Simulation summary

When AuIn6Pd5 (space group Cmmm) is calculated with r²SCAN, the width of the hyperbolic frequency range is 0.00 eV and the mean imaginary part of the interband dielectric function from 800 to 2500 nm is 12.